DFT results

Q: What does DD-PBE0 on HSE06 geometries give for As on Si's site next to Ti on Si's site in 4H-SiC in P63mc (4H polytype, charge 0, spin 1/2, on the hexagonal site of Si and the quasi-cubic site of Si, about Cs symmetry, nucleus: As with 4 C at 1.89 to 1.94 Å, part of the defect, 3.2 Å from the atom with the most spin)?
A: The quadrupole coupling constant e²qQ/h of ⁷⁵As is -33.8 MHz and the atomic spin population (Voronoi partitioning) is 0.029 electrons.

Task: estimate the rev-vdW-DF2 result for the band of the rock of CH3 bonded to N (the 2nd highest in wavenumber of 3 such; one mode per cell) at the reacting site before the step SiMe3* → SiMe2* + Me* (earlier: SiMe3(NMe2) dissociates at its bond to NMe2) on bare Ru(0001) (1.0 nm² cell) (remark: such values missed their lab check in r2SCAN+rVV10).
Answer: vibrational frequency in the harmonic approximation 1083 1/cm

Q: What does r²SCAN+rVV10 give for a freestanding anatase (I41/amd) TiO2 (101) slab with 6 cation layers (p(2×1), clean surfaces, 1 La on Ti sites plus 1 H interstitial per 39 Å², dopants one cation layer below the surface) (remark: not checked against measurements)?
A: The average ECN of La is 5.8, the average bond length d_avg at the La site is 2.339 angstrom, the average Bader charge on the lanthanum atoms is 2.20 e, the shortest La–H distance is 2.84 angstrom and the mean Δ(bond vector) far from dopants is 0.03 angstrom.

Task: estimate the LAK on r²SCAN geometries result for an O atom (bonded to 1 In and 2 Ga at 1.87 to 2.06 Å) in amorphous indium gallium zinc oxide with an atomic ratio of In:Ga:Zn = 5:1:3 (quenched sample no. 6, free of defects) (remark: such values missed their lab check; a learned potential made the glass).
Answer: ¹⁷O NMR quadrupolar coupling parameter C_Q -3.90 MHz

Task: estimate the PBEsol on r²SCAN geometries result for an extra Li atom in amorphous W64B20N16 (relaxed from the largest voids, mean over sites) (remark: not checked against measurements; a learned potential made the glass; the glass settled further at some sites).
Answer: incorporation energy with respect to bulk Li -0.41 eV

Task: estimate the hybrid DFT (HSE06) result for substitutional In on the As site near the In-terminated InAs(001) surface covered with HfO2 (8.2 Å into the InAs from interface 1, the upper cation-terminated (001) face of InAs against HfO2, at a site bonded to 4 In, Fermi level at the VBM of InAs, against tetragonal In and grey As) (remark: one site in one model; includes a wider rearrangement of the stack; its depth differs with its charge; a hybrid's energy for a metal is a doubtful reference; not checked against measurements).
Answer: E^f (q = +4) 2.60 eV

Q: What does rev-vdW-DF2 give for the reaction W(cyclo[CCHCHCHCHCH])* → W* + cyclo[CCHCHCHCHCH]* on Si-terminated tetragonal WSi2(112) precovered with 14.5 Si per nm² (surface cell area 1.24 nm²) (remark: this method missed its lab check on clean surfaces' barriers; the surface itself rearranges; the layer rearranges into a higher form than its reference, and a lower one may exist; the search may have missed a lower arrangement of the layer)?
A: The Ea from the adsorbed reactant is 0.97 eV.

Q: What does RPBE//rev-vdW-DF2 give for the reaction cyclo[CH(SiI2)CHCHCHCH]* → (Cp)* + SiI2* on Si-terminated ZrSi2(021) (axes c < a < b) (remark: the barrier may be far too high, as the top wasn't joined to the reactant; no saddle, as the path falls straight to the products)?
A: The barrier along the proposed path, relative to the adsorbed reactant is 0.13 eV.